| Compound | Symmetry | Theory | Formation energy from the elements [eV/atom] |
|---|---|---|---|
| AgAlSSe | Cc | DFT-HSE06 | -0.8 |